1. MnO(SeO4) in C2/c: r²SCAN+U Mn 3d orbital occupancy per atom 4.8, centroid of the occupied Mn 3d PDOS (E_VBM = 0) -4.14 eV, Se 4p orbital occupancy per atom 1.4, centroid of the occupied Se 4p PDOS (E_VBM = 0) -7.00 eV, O 2p orbital occupancy per atom 4.8, centroid of the occupied O 2p PDOS (E_VBM = 0) -3.56 eV
2. BaYAgF6 in No. 163: HSE06 hybrid DFT calculated energy gap 5.16 eV
3. Cs2U3S8 in No. 12: r²SCAN+rVV10 average QTAIM charge of Cs 0.85 e, average QTAIM charge of U 2.17 e, average QTAIM charge of S -1.02 e
4. BaPtSn3 in No. 107: r2SCAN meta-GGA DOS at the Fermi level (SOC included) 0.32 per eV per atom